formula  theory  remark  result
surface reaction CF<sub>3</sub>C(O)CHC(CF)O_ads → CC(O)CHC(CF<sub>3</sub>)O_ads + F_ads on single-crystal Ru(0001)  harmonic transition-state theory on rev-vdW-DF2  this method missed its lab check on barriers  base-10 logarithm of the forward reaction rate constant in s⁻¹ at 200 °C 8.4; base-10 logarithm of the forward reaction rate constant in s⁻¹ at 300 °C 9.2; base-10 logarithm of the forward reaction rate constant in s⁻¹ at 400 °C 9.8; log10(k<sub>rev</sub>/s⁻¹) at 300 °C, per site at unit coverages 2.4
Rh–I bond cleavage in adsorbed RhI on Rh(111), leaving Rh* and I*  harmonic transition-state theory on RPBE//rev-vdW-DF2  -  base-10 logarithm of the forward reaction rate constant in s⁻¹ at 200 °C 10.3; base-10 logarithm of the forward reaction rate constant in s⁻¹ at 300 °C 10.7; base-10 logarithm of the forward reaction rate constant in s⁻¹ at 400 °C 10.9; log10(k<sub>rev</sub>/s⁻¹) at 300 °C, per site at unit coverages 11.2
MoO<sub>2</sub>Br<sub>2</sub>* + Al* → MoO<sub>2</sub>Br* + AlBr* on Mo(111)  harmonic transition-state theory on optB88-vdW//rev-vdW-DF2  the same calculation in rev-vdW-DF2 missed its lab check on barriers  log10 of the forward reaction rate per site in s⁻¹ at unit coverages and 200 °C 4.8; log10 of the forward reaction rate per site in s⁻¹ at unit coverages and 300 °C 6.2; log10 of the forward reaction rate per site in s⁻¹ at unit coverages and 400 °C 7.2; log10(k<sub>rev</sub>/s⁻¹) at 300 °C, per site at unit coverages 4.6
TiF<sub>4</sub>(a) → TiF<sub>3</sub>(a) + F(a) on TiN(100)-N/Ti  harmonic transition-state theory on r2SCAN+rVV10//rev-vdW-DF2  the same calculation in rev-vdW-DF2 missed its lab check on barriers  base-10 logarithm of the forward reaction rate constant in s⁻¹ at 200 °C -9.3; base-10 logarithm of the forward reaction rate constant in s⁻¹ at 300 °C -5.3; base-10 logarithm of the forward reaction rate constant in s⁻¹ at 400 °C -2.5; log10(k<sub>rev</sub>/s⁻¹) at 300 °C, per site at unit coverages 5.4; log10 of the reactive sticking coefficient at 300 °C 0.0